Computed values

Compound	Case	Functional	Remark	Result
reaction Mo(CH2CHCH2)Cp(CO)2* + O* → Mo(CH2CHCH2)Cp(CO)* + CO2* on Mo(110) precovered with 4.6 O per nm²	surface cell area 1.75 nm²	RPBE//rev-vdW-DF2	the barrier may be too high, as the path starts above the reactants' lowest state	transition-state energy relative to the separately adsorbed reactants 2.61 eV
c-[CH₂CH₂CHCHCH₂CHCHCH]* + O* → c-[CCH₂CH₂CHCHCHCH₂CH]* + OH* on Ir(100)	-	optB88-vdW//rev-vdW-DF2	the same calculation in rev-vdW-DF2 missed its lab check	transition-state energy relative to the separately adsorbed reactants 0.71 eV
elementary step Al(N(CH₃)₂)2* + ZrCl₄* → Al(N(CH₃)₂)2Cl* + ZrCl₃* over the Al-terminated D023 ZrAl₃(110) slab	-	optB88-vdW//rev-vdW-DF2	the same calculation in rev-vdW-DF2 missed its lab check	transition-state energy relative to the separately adsorbed reactants 0.67 eV
reaction BH₃* + F* → BH₂* + HF* on Rh(111) precovered with 11.9 F per nm²	surface cell area 1.01 nm²	r²SCAN+rVV10//rev-vdW-DF2	the same calculation in rev-vdW-DF2 missed its lab check on clean surfaces' barriers; only an estimate, as no saddle converged; the slab's lower magnetic state isn't used	transition-state energy relative to the separately adsorbed reactants 0.59 eV
surface step TiCl₄* + SiI₃* → TiCl₃* + SiClI₃* at the Si-terminated (021) surface of C49-phase TiSi₂ (axes a < c < b)	-	rev-vdW-DF2	this method missed its lab check; the surface itself rearranges; an adsorbate has partly split; close to its periodic image, so may depend on the cell's size; DFT didn't follow the whole path	transition-state energy relative to the separately adsorbed reactants 0.47 eV
reaction CH₃CH₂OH* + Cl* → CH₃CH₂O* + HCl* on Ru(0001) precovered with 5.9 Cl per nm²	surface cell area 1.02 nm²	RPBE//rev-vdW-DF2	-	transition-state energy relative to the separately adsorbed reactants 2.15 eV; reverse activation energy relative to the separately adsorbed products 0.89 eV; transition-state energy relative to that on the clean surface, both referenced to the gas phase 0.79 eV
Hf(NH)Cl* + H* -> Hf(NH)* + HCl* on Hf/N-terminated HfN (100)	-	RPBE//rev-vdW-DF2	freeing the products takes more than this barrier; the path's real top is probably higher; only an estimate, as no saddle converged; a reactant or product has no intact minimum	transition-state energy relative to the separately adsorbed reactants 3.03 eV
Si₂H₆* + F* -> SiH₃SiH₂* + HF* on Si/Ti-terminated Ti₅Si₃ (0001)	-	rev-vdW-DF2	this method missed its lab check; the program warned about an electronic state; a much lower path may exist	transition-state energy relative to the separately adsorbed reactants 2.93 eV
the reaction Ta(N(CH3)2)5(NH2)* + H* → Ta(N(CH3)2)4(NH2)* + HN(CH3)2* on N-terminated ε-TaN(10-11)	-	optB88-vdW//rev-vdW-DF2	the same calculation in rev-vdW-DF2 missed its lab check; only an estimate, as no saddle converged	transition-state energy relative to the separately adsorbed reactants 0.44 eV
the reaction Zn(C2H5)2* + WCl6* → Zn(C2H5)2Cl* + WCl5* on W(110)	-	rev-vdW-DF2	this method missed its lab check; only an estimate, as no saddle converged	transition-state energy relative to the separately adsorbed reactants 0.61 eV
AlCl₃* + NiCl₂* → AlCl₄* + NiCl* on Ni₂Al₃(10-11) (Al termination)	-	RPBE//rev-vdW-DF2	-	transition-state energy relative to the separately adsorbed reactants 1.33 eV
step MoCl₅* + Si* -> MoCl₄* + SiCl* over Mo/Si-terminated tetragonal-phase MoSi₂(110)	-	rev-vdW-DF2	this method missed its lab check	transition-state energy relative to the separately adsorbed reactants 0.74 eV
adsorbed MoO(OH)Cl₂ + adsorbed H → adsorbed MoOCl₂ + adsorbed H₂O on Si-terminated Mo₅Si₃(110)	-	RPBE//rev-vdW-DF2	a bond is so stretched that an adsorbate may be little more than its pieces; close to its periodic image, so may depend on the cell's size; the barrier may be far too high, as the path may not begin at the reactant's lowest pose; only an estimate, as no saddle converged	transition-state energy relative to the separately adsorbed reactants 2.06 eV
step H₂O* + I* → HI* + OH* on the η2-CuAl(001) surface terminated by Al/Cu (setting b < c < a)	-	rev-vdW-DF2	this method missed its lab check; a lower minimum lies just before the saddle	transition-state energy relative to the separately adsorbed reactants 1.08 eV
the reaction PtF* + H* → Pt* + HF* on Pt(111)	-	RPBE//rev-vdW-DF2	the saddle is only one stage's, and another may be higher; DFT didn't follow the whole path	transition-state energy relative to the separately adsorbed reactants 0.60 eV
reaction HCl* + O* → OH* + Cl* on Al/Cu-terminated θ-CuAl2(101)	-	RPBE//rev-vdW-DF2	-	transition-state energy relative to the separately adsorbed reactants 0.16 eV